We ran r²SCAN on BeSrF4 (I4_1/a) and found that its volume is 12.2 Å³ per atom.
We ran r²SCAN on Mo2WTe2O15 (Cc) and found that its volume is 12.2 Å³ per atom.
When V2Pt3Se8 (Pbam) is calculated with an independent-particle absorption spectrum (r²SCAN, shifted to HSE06's gap) (remark: by direct transitions alone, 0.10 eV above the indirect gap), the photon energy at which absorption reaches 1 per μm is 0.92 eV.
When Sc2BC2 (I4/mmm) is calculated with r²SCAN, the density is 3.50 g/cm³, the energy above competing phases is -23 meV/atom, the cohesive energy is 6.60 eV/atom and the states at Fermi level is 0.35 per eV per atom.
When InCsSiS4 (C2) is calculated with r²SCAN+rVV10, the density is 3.18 g/cm³ and the cohesive energy is 3.97 eV/atom.
We ran r²SCAN on RhPtO4 (Cmmm) and found that its density is 9.42 g/cm³, its cohesive energy is 4.52 eV/atom and its states at Fermi level is 0.386 per eV per atom.
We ran GGA-PBEsol on BiLi3BrCl5 (P1) and found that its energy of formation is -1.48 eV per atom.
When Sn2InICl4 (I4/mcm) is calculated with r²SCAN, the net moment is 0.00 μB per atom.
When TeIBr (P2_1/m) is calculated with r²SCAN+D4, the energy of formation is -0.17 eV per atom.
We ran HSE on YTiTaO6 (P21/c) and found that its calculated least direct gap is 4.86 eV and its calculated band gap with spin-orbit coupling is 4.86 eV.
We ran r²SCAN on GeAs2Te2 (P2_1/m) and found that its net moment is 0.00 μB per atom.
We ran rev-vdW-DF2 on Lu2NBr2 (R-3m) and found that its volume is 20.8 Å³ per atom.